DFT-PBEsol run on diffusion of the interstitial N along the Σ3 (112)[1-10] symmetric tilt grain boundary in CsCl-type NiAl (remark: not checked against measurements) finished: segregation energy referenced to the identical defect in bulk NiAl (negative values favor segregation) = -0.65 eV